Calculated properties

When the (110) face of half-Heusler VRuSb (10.6 Å film) is calculated with DFT-r2SCAN, the E_vac − E_VBM is 4.42 eV.